{"compound": "(Sr, Zr) co-doped layered hexagonal GaN with 12.5% Sr and 12.5% Zr on the cation sites, layers held flat", "system": "cell and ions relaxed to zero stress, single Ga36Sr6Zr6N48 SQS cell", "method": "HSE06 on r2SCAN+rVV10 geometries", "remark": "not checked against measurements", "E − Ewz [meV per formula unit]": 330.2}
{"compound": "(Na, Ga) co-doped layered hexagonal ZnO with 8.33% Na and 8.33% Ga on the cation sites, layers held flat", "system": "cell and ions relaxed to zero stress, single Zn40Na4Ga4O48 SQS cell", "method": "HSE06 on r2SCAN+rVV10 geometries", "remark": "not checked against measurements", "E − Ewz [meV per formula unit]": 93.8}
{"compound": "magnesium and molybdenum co-doped AlN, rocksalt phase, at 6.25% and 2.08% of the cation sites, respectively", "system": "cell and ions relaxed to zero stress, single Al44Mg3MoN48 SQS cell", "method": "DFT (PBEsol)", "remark": "the same calculation in r2SCAN+rVV10 missed its lab check", "E − Ewz [meV per formula unit]": 159.6}
{"compound": "zinc-blende-type AlN alloyed with Zn and W at cation fractions of 12.5% and 4.17%, respectively", "system": "cell and ions relaxed to zero stress, single Al40Zn6W2N48 SQS cell", "method": "DFT-LDA", "remark": "not checked against measurements", "E − Ewz [meV per formula unit]": 23.3}
{"compound": "B1-phase ZnS with Cd occupying 41.7% of cation sites", "system": "cell and ions relaxed to zero stress, single Zn28Cd20S48 SQS cell", "method": "DFT-LDA", "remark": "the same calculation in r2SCAN+rVV10 missed its lab check", "E − Ewz [meV per formula unit]": 359.9}
{"compound": "B1-phase AlN with Nd occupying 4.17% of cation sites", "system": "cell and ions relaxed to zero stress, single Al46Nd2N48 SQS cell", "method": "r2SCAN+rVV10", "remark": "this method missed its lab check", "E − Ewz [meV per formula unit]": 401.6}
{"compound": "rock salt ZnO with Na on 16.7% of the cation sites and Y on 16.7% of the cation sites", "system": "stress-free, one quasi-random Zn32Na8Y8O48 cell", "method": "DFT (PBEsol)", "remark": "the same calculation in r2SCAN+rVV10 missed its lab check", "E − Ewz [meV per formula unit]": 17.0}
{"compound": "zinc-blende-type AlN alloyed with Mg and Zr at cation fractions of 25% and 25%, respectively", "system": "cell and ions relaxed to zero stress, single Al24Mg12Zr12N48 SQS cell", "method": "DFT-LDA", "remark": "not checked against measurements", "E − Ewz [meV per formula unit]": -23.5}